Within RPBE on rescaled r²SCAN geometries, an extra N atom in amorphous W4N (in one cell, at the highest saddle of the easiest endless path, with nearby atoms W 1.91, W 1.96, W 2.03, W 2.17 Å away, without zero-point energy) (remark: not checked against measurements; the glass itself settled at a site, which makes this unsure; the glass itself settled at a saddle, which makes this unsure; exchange with the host's own atoms wasn't searched, and may be easier; for H in metallic glasses such barriers are mostly above the measured ones; a learned potential made the glass) is found to have a diffusion activation energy of 2.19 eV.

Within PBEsol on rescaled r²SCAN geometries, an extra B atom in amorphous TaN (in one cell, at the highest saddle of the easiest endless path, with nearby atoms N 2.03, Ta 2.08, Ta 2.13, Ta 2.26, Ta 2.27, Ta 2.28, Ta 2.53 Å away, without zero-point energy) (remark: not checked against measurements; a most stable site has a host atom moved to another place, and a lower one may have been missed; for H in metallic glasses such barriers are mostly above the measured ones; a learned potential made the glass) is found to have a diffusion activation energy of 3.53 eV.